* InSbGeTe4, Ni_In in a sheet, 1 in 4: HSE06 (remark: doubtful) net μ_spin per cell 1 Bohr magnetons